First-principles data

DFT-PBEsol run on Ba2CN2Br2 (space group C2/m), neutral Br_i center, 28 atoms per supercell, pure elements as reference finished: ΔE_f = 0.41 eV
DFT-PBEsol run on BaPt4Si4 (space group I4/m), (100) surface, 8.4 Å film finished: E_vac − E_F = 4.26 eV
BEEF-vdW run on NiCu3 (space group P4/mmm), neutral Ni vacancy, 32-atom cell finished: DOS near E_F (about ±0.4 eV) = 0.646 states/eV per atom, spin polarization near the Fermi level = -8.79 %, total spin moment per cell = 0.739 μB, largest atomic spin magnetic moment = 0.247 μB
DFT-HSE06 run on CuBO2 (space group I-42d), Al_B center, substitution level 1/10 (remark: doubtful: it includes the strain energy of another functional's geometry) finished: substitution energy = -1.64 eV
r2SCAN+rVV10 run on In5GaP2As4 (space group P3m1), neutral As_P center (next to 4 In), 36 atoms per supercell, pure elements as reference finished: ΔE_f = -0.01 eV
DFT-HSE06 run on Ba2MnTe3 (space group Pnma) (remark: not the ground state) finished: calculated largest E_g near the Fermi energy = 1.857 eV, calculated E_gap (HOMO-LUMO) = 1.857 eV, largest atomic spin magnetic moment = 4.594 μB
r2SCAN+D3(BJ) run on Sn3GeSSe7 (space group Cm), sheet, 2 layers finished: cleavage energy E_cl = 0.32 J/m²
DFT-r2SCAN run on ZnMnSiO5 (space group P-1) (remark: not the ground state) finished: largest atomic spin magnetic moment = 2.641 μB
DFT-PBEsol run on WPtNi2 (100) (space group I-4m2), 3.6 Å thick film finished: specific surface energy = 2.85 J/m²
DFT-r2SCAN run on Y2MnAuC (space group P4/mmm), O_C center, substitution level 1/6 finished: substitution energy = -4.56 eV
N12-SX run on Ga3Al2PAs4 (space group P1), neutral V_As center (site 1 of 4), 30 atoms/cell (remark: doubtful: a hybrid seldom loses a moment, so this one has probably kept a false state from its start) finished: calculated largest E_g near the Fermi energy = 0.838 eV, calculated E_gap (HOMO-LUMO) = 0.000 eV, total spin moment per cell = 0.000 μB, largest atomic spin magnetic moment = 0.000 μB
PET-OMat-S (machine-learned potential) run on Hf3Ti3Ge2Si (space group P-62m) finished: compression modulus = 136 GPa